DFT results

r²SCAN gives H_i–V_C in 4H-carborundum in P63mc (C_h site, net magnetic moment 1 μB at q = +2 and 0 μB at q = +1, not the lowest-energy form but a metastable one at q = +1) (remark: one charge is never the lowest (negative U); such barriers missed their lab check, and real ones can be far lower) a classical barrier to hole trapping by the defect in charge state +1, from configuration-coordinate curves of 0.01 eV and a Marcus-theory energy barrier to hole capture, initial charge +1 of 0.01 eV.